According to M05-2X, ScGa4N5 (space group I4/m) has a calculated band-gap energy of 6.05 eV.
According to LDA, CoNb₂Ta₂ (space group I4/mmm) has a density of states within about 0.4 eV of the Fermi energy of 0.922 states/eV per atom.
According to MS1, O₆Pb₂ScTa (space group Amm2) has a formation energy of -2.40 eV atom⁻¹.
At the r²SCAN+D3(BJ) level, AsCaCdCl (space group R-3m) shows a formation energy of -1.50 eV atom⁻¹.
According to PBEsol, Al₂In (space group I4/mmm) has a lowest ω_opt(Γ) (< 0 if imaginary) of 49.44 cm^-1, an ab-plane electron-phonon resistivity at 300 K of 6.461 μΩ cm, a c-axis ρe-ph at 300 K of 7.565 μΩ cm, an electron-phonon interaction constant lambda of 0.843 and an electron mean free path at 300 K of 8.844 nm.
According to HSE06, SnSiO4 (space group I-4) has a cell volume per atom of 18.4 Å3/atom.
According to AM05, AgZn2InO4 (space group I-42m) has a calculated band-gap energy of 0.00 eV.
At the HSE06 level, BaCa2O3 (space group Immm) shows a cell volume per atom of 16.9 Å3/atom.
According to MACE-MPA-0 (machine-learned potential), BaO₆Sc₂Sn (space group R3) has a formation energy of -2.91 eV atom⁻¹.
At the HSE06 level, CuMg (space group P4/mmm) shows a calculated band-gap energy of 0.00 eV.
At the PET-MAD-S 1.6+D3(BJ) (machine-learned potential) level, Ga₂In₂S₃Se (space group P3m1) (P = 1.5 GPa) (remark: without LO-TO splitting) shows a highest phonon wavenumber at q = 0 (without LO–TO splitting) of 339 cm^-1.
At the rSCAN level, SiTiZn₂ (space group P4/mmm) ((001) biaxial strain, ε = +1%) shows a cell volume per atom of 14.2 Å3/atom.